First-principles data

Calculations on the (001) surface of BaCO3 (Pnma) (17.8 Å film) with PBE+D3 yield an ionization potential of 4.1 eV.

With r2SCAN+rVV10, we obtain for a (11$\bar{2}$0) slab of MgCdSe$_2$ (R3m, no. 160) (film thickness 10.8 Å) an ionization potential of 6.2 eV.

With DFT-PBE, we obtain for a (100) slab of Ga$_2$Al$_3$As$_5$ (I$\bar{4}$m2, no. 119) (film thickness 8.1 Å) an ionization potential of 5.2 eV.

Calculations on a (100) slab of TiCrO$_4$ (Pmn2$_1$, no. 31) (film thickness 8.7 Å) with WC yield an ionization potential of 5.2 eV.

Calculations on a (110) film of BP (about 10 Å thick, with N for the outermost P) with DFT-PBE yield an ionization potential of 4.9 eV.

Calculations on a (11$\bar{2}$0) slab of Pb$_2$SSe (R$\bar{3}$m, no. 166) (film thickness 4.3 Å) with DFT-HSE06 yield an ionization potential of 5.2 eV.

Measurements on SnS2 (P-3m1) find an ionisation energy of 6.44 eV (single crystal, 300 K, slight surface contamination, possible band bending, XPS). With HSE06@PBE, we obtain for a two-dimensional crystal of 4H-SnS$_2$ (3 monolayers) an ionization potential of 7.2 eV.

With DFT-PBEsol, we obtain for a (100) slab of VSnO$_4$ (Cmmm, no. 65) (film thickness 13.0 Å) an ionization potential of 6.5 eV.

With DFT-PBE, we obtain for a (0001) slab of LuF$_3$ (P$\bar{3}$c1, no. 165) (film thickness 10.3 Å) an ionization potential of 8.8 eV.

Calculations on a (110) slab of 3C-SiC (F$\bar{4}$3m, no. 216) (slab thickness 15.5 Å, H-passivated) with HSE06@PBE yield an ionization potential of 5.7 eV.

Calculations on a (110) slab of chalcopyrite CuTlSe$_2$ (film thickness 8.3 Å) with DFT (LDA) yield an ionization potential of 5.1 eV.

With DFT-r2SCAN, we obtain for a (100) slab of KCdSb (P4/nmm, no. 129) (film thickness 14.4 Å) an ionization potential of 3.3 eV.

With DFT-HSE06, we obtain for a two-dimensional crystal of BiSbS$_3$ (R3m, no. 160) (2 monolayers) (remark: doubtful) an ionization potential of 6.1 eV.

In experiments on the (110) surface of GaAs (F-43m), the ionisation energy is 5.4 eV (single crystal, (110) face, cleaved surface, photoelectric yield spectra). With DFT-r2SCAN, we obtain for a (110) slab of zinc-blende GaAs (film thickness 6.1 Å) an ionization potential of 5.3 eV.

Calculations on a (11$\bar{2}$0) slab of TiSiC$_2$ (P3m1, no. 156) (film thickness 4.9 Å) with DFT-PBE yield an ionization potential of 4.2 eV.

Calculations on a (100) surface slab of HfTiO$_4$ (thickness ≈ 12 Å, indices referred to the ordered cell) with DFT-r2SCAN yield an ionization potential of 7.5 eV.